First-principles data

Calculations on SrTeO3 [#161] with r2SCAN, static, by perturbation theory yield a static powder SHG coefficient of 8.48 pm/V and a directional maximum of static d_SHG for like polarizations of 10.96 pm/V.